First-principles data

## GaAl2N2P in P3m1
SCAN results
remark: doubtful: it includes the strain energy of another functional's geometry
heat of formation: -0.73 eV/atom

## MgSnO3 in R-3c
r2SCAN results
heat of formation: -2.21 eV/atom

## Zr6Ge2Al in P-62m
PBEsol results
heat of formation: -0.59 eV/atom

## LiCu2PSe4 in I-42m
vdW-DF-cx results
heat of formation: -0.26 eV/atom

## LaSc3S4 in Pm-3m
r2SCAN-L results
heat of formation: -1.96 eV/atom

## MgZnTe2 in P-31m
r2SCAN+SOC results
heat of formation: -0.58 eV/atom

## As3PS6 in Pm
PET-OMat-S+D3(BJ) (machine-learned potential) results
remark: doubtful: it relaxed to a cell whose proportions differ from the given one's by over 8%
heat of formation: -0.18 eV/atom

## Sc3NbN4 in Cmmm
r2SCAN+SOC results
remark: doubtful: it includes the strain energy of another functional's geometry
heat of formation: -1.99 eV/atom

## Sr2SI2 in R-3m
rVV10 results
heat of formation: -2.15 eV/atom

## HfRhAu2 in P4/mmm
PBEsol results
heat of formation: -0.49 eV/atom

## HfTi2O6 in Cm
MACE-MPA-0 (machine-learned potential) results
heat of formation: -3.30 eV/atom

## AlClBr2 in P1
HSE06+D3(BJ) results
heat of formation: -1.54 eV/atom

## NiSiP in F-43m
r2SCAN results
heat of formation: -0.12 eV/atom

## Cd2Zn4S5Se in R3m
vdW-DF3-opt1 results
heat of formation: -0.77 eV/atom

## BaBi2Te4 in R-3m
r2SCAN+rVV10 results
heat of formation: -0.73 eV/atom

## ZrRuTe in F-43m
PBEsol results
heat of formation: -0.73 eV/atom

## Rb2H4SeSI2 in Pmm2
r2SCAN+D3(BJ)-ATM results
heat of formation: -0.80 eV/atom

## TaIrGe in F-43m
PET-OMat-S (machine-learned potential) results
heat of formation: -0.58 eV/atom

## Al5NPAs3 in Cm
PET-OMat-S (machine-learned potential) results
heat of formation: -0.56 eV/atom

## NaCaBN2 in I-4m2
HSE06 results
heat of formation: -0.93 eV/atom

## BaPdNiGa in R3m
LDA results
heat of formation: -0.48 eV/atom

## KGeSb in P63mc
PBEsol results
heat of formation: -0.25 eV/atom

## LiScBr4 in P2/m
optB88-vdW results
heat of formation: -2.06 eV/atom

## SrNi2Si2 in I4/mmm
MS0 results
heat of formation: -0.38 eV/atom

## Sr2RuAgN in P4/mmm
PBEsol results
heat of formation: -0.38 eV/atom

## NiCu2Zn in Fm-3m
HSE06 results
heat of formation: -0.03 eV/atom

## Sc9Hf2Zr in Immm
MACE-MPA-0 (machine-learned potential) results
heat of formation: 0.07 eV/atom

## V2MoS5Te in P3m1
rVV10 results
heat of formation: -0.84 eV/atom

## TiIrPtAu in Pmmm
optB88-vdW results
heat of formation: -0.55 eV/atom

## ordered Hg0.8Cd0.2S in I-4m2
r2SCAN results
heat of formation: -0.31 eV/atom

## LaRu in P63/mmc
PBEsol results
heat of formation: -0.12 eV/atom

## Ga2AlP3 in C2221
PET-OMat-S (machine-learned potential) results
heat of formation: -0.49 eV/atom